Simulation summary

r2SCAN predicts that the vacancy-Mg pair (Va_C–Mg_Si) in 4H-SiC (4H structure, charge state -2, at the carbon site coordinated by 4 Si at 1.88 to 1.90 Å and the silicon site coordinated by 4 C at 1.88 to 1.89 Å) (remark: such values missed their lab check; the frozen core may make Si's shifts 10 to 20% too large) has an initial-state shift in Si 2p core-electron binding energy (ΔCEBE) from its perfect-crystal value, for a single atom 2.2 Å from the defect center of -0.37 eV, a Si 2p binding energy shift from the defect-free crystal in the initial-state approximation, for one atom 2.3 Å from the defect centre (lower value of 2 site types at this distance) of -1.58 eV, an initial-state Si 2p core-level binding energy shift relative to the pristine crystal for an atom 2.3 Å from the defect center (higher value of 2 inequivalent site types at that distance) of -0.47 eV and an initial-state Si 2p core-level shift (CLS) in binding energy vs. pristine bulk, mean over 4 atoms 3.2 Å from the defect centre of -1.00 eV.